Crystal	Space group	Method	Result
TaPdPt<sub>2</sub>	Pmmn, No. 59	r2SCAN	atomic volume 15.4 Å3/atom
BaSr<sub>2</sub>In<sub>2</sub>As<sub>4</sub>	C2/m, No. 12	r2SCAN+rVV10	enthalpy of formation -0.98 eV atom⁻¹
LaCuPF	P4/nmm	r2SCAN	occupation n_5d per La atom 1.7; normalized first moment of the occupied La 5d projected density of states about E<sub>F</sub> -4.45 eV; occupation n_4f per La atom 0.2; normalized first moment of the occupied La 4f projected density of states about E<sub>F</sub> -3.24 eV; occupation n_3d per Cu atom 9.7; normalized first moment of the occupied Cu 3d projected density of states about E<sub>F</sub> -3.48 eV
V<sub>2</sub>IrGa	Immm, No. 71	r2SCAN	mean V Bader volume 10.9 Å3; mean Ir Bader volume 20.3 Å3; mean Ga Bader volume 12.6 Å3
La<sub>2</sub>Pd<sub>3</sub>GaSn<sub>4</sub>	P-4m2, No. 115	r2SCAN	enthalpy of formation -0.79 eV atom⁻¹
LaCo<sub>2</sub>Ru	R3m, No. 160	r2SCAN	occupation n_5d per La atom 2.1; normalized first moment of the occupied La 5d projected density of states about E<sub>F</sub> -2.36 eV; occupation n_4f per La atom 0.2; normalized first moment of the occupied La 4f projected density of states about E<sub>F</sub> -1.73 eV; occupation n_3d per Co atom 7.7; normalized first moment of the occupied Co 3d projected density of states about E<sub>F</sub> -2.58 eV
Sr2ZrIrO6	Fm-3m, No. 225	r2SCAN	EFG tensor eigenvalue V<sub>zz</sub> for Sr 0.00 ×10²¹ V/m²; EFG tensor eigenvalue V<sub>zz</sub> for Zr 0.00 ×10²¹ V/m²; EFG tensor eigenvalue V<sub>zz</sub> for Ir 0.00 ×10²¹ V/m²; EFG tensor eigenvalue V<sub>zz</sub> for O 6.27 ×10²¹ V/m²; O quadrupolar asymmetry parameter η<sub>Q</sub> 0.00; magnitude of C<sub>Q</sub>(O) 3.88 MHz
Ba<sub>2</sub>PI	R-3m, No. 166	r2SCAN+rVV10	Pugh's ratio B/G 1.80; longitudinal speed of sound 3.38 km/s; transverse sound velocity 1.91 km/s; mean sound speed 2.13 km/s; Debye temperature T<sub>D</sub> 185 K; minimum lattice thermal conductivity 0.34 W/m-K
Sr<sub>3</sub>Cu<sub>2</sub>Ag<sub>4</sub>	C2/m, No. 12	r2SCAN	Im ε<sub>inter</sub> at ħω = 0.5 eV 43; Im ε<sub>inter</sub> at ħω = 0.75 eV 18; Im ε<sub>inter</sub> at ħω = 1 eV 8.1; Im ε<sub>inter</sub> at ħω = 1.25 eV 13; Im ε<sub>inter</sub> at ħω = 1.5 eV 17; Im ε<sub>inter</sub> at ħω = 2 eV 12
Mg<sub>2</sub>NiGe<sub>2</sub>	C2/m, No. 12	r2SCAN	enthalpy of formation -0.29 eV atom⁻¹
Rh<sub>3</sub>PtGa<sub>2</sub>	P2/m, No. 10	r2SCAN	ρλ along the worst axis 13.7 ×10⁻¹⁶ Ω m²
Mg<sub>2</sub>Te<sub>3</sub>	C2/c, No. 15	r2SCAN+rVV10	EFG tensor eigenvalue V<sub>zz</sub> for Mg 0.86 ×10²¹ V/m²; Mg quadrupolar asymmetry parameter η<sub>Q</sub> 0.48; magnitude of C<sub>Q</sub>(Mg) 4.15 MHz; highest nuclear quadrupole resonance frequency of magnesium 1.20 MHz